DFT results

compound & symmetry & system & theory & arsenic heat of solution [eV] & ΔH$_{sol}$(As) at saturation [eV] & As-induced volume change per dopant atom [Å3] & heat of solution at saturation minus that from the element [eV] \\
\hline
hexagonal FeGe & - & dilute As impurity & r2SCAN & -0.11 & 0.04 & 2.5 & 0.15 \\
C11b WSi$_2$ & - & dilute As impurity & r2SCAN & 0.84 & 0.96 & 2.9 & 0.11 \\
NiRuSi$_2$ & P2$_1$ & dilute As impurity & r2SCAN & 0.79 & 1.06 & 3.1 & 0.27 \\
zinc blende Sn$_{0.5}$Ge$_{0.5}$ & - & dilute As impurity & r2SCAN & 0.24 & 0.39 & 9.2 & 0.15 \\
IrGe & Pnma & dilute As impurity & r2SCAN & -0.68 & 0.15 & -0.3 & 0.83 \\
CoNiSi$_2$ & P2$_1$ & dilute As impurity & r2SCAN & 1.46 & 1.63 & 4.1 & 0.17 \\